Hf3NbNi2 in Fmm2, orthorhombic was studied in DFT-PBEsol, where its Debye temperature from elastic wave velocities equals 231.8 K.